1. amorphous Ta2O5 with 4.7 OH per nm², etch step *Ta + *OH + HF(g) → *Ta-F + H2O(g) (HF turning OH into H2O), at a site with one Ta that starts bonded to O at 1.90, O at 1.90, O at 1.90, O at 2.04, O at 2.09 and O at 2.10 Å, 1.27 nm² cell: r2SCAN+rVV10 (remark: one patch of a glass that a learned potential made; the surface is metastable, as it has a lower form) length of the new Ta-F bond in the product 1.93 Å